Calculated properties

At the r2SCAN-D4/SMD//B3LYP-D4 level, NH3-facilitated splitting of the BF2-OSi(OH)3 cluster (borosilicate glass model) at its B-O linkage by a water molecule in aqueous medium (3 added explicit waters, c(etchant) = 1 mol/L, along the associative path) (remark: this method missed its lab check; rough, as its top isn't a saddle) shows a Gibbs energy of activation at 25 °C taken as the largest increase from the reactants or any preceding minimum of 73.7 kJ mol⁻¹ and a log10(k_Eyring/s⁻¹) per bond at 25 °C with 1 mol/L etchant of -0.1.
At the rev-vdW-DF2 level, the band of the Ga-O stretch of OH bonded to Ga (the higher in wavenumber of 2 such; one mode per cell) at the reacting site before the step O-H* + O-AlCl2* → (O)2AlCl* + HCl (earlier: AlCl3 monomer binds at O-H and loses Cl as HCl) on amorphous InGaZnO4 with 6.9 OH per nm² (1.2 nm² cell) (remark: one small patch, and a learned potential made the glass; other bonds also changed, which the equation doesn't show) shows an average length of the stretching bonds of 1.805 Å.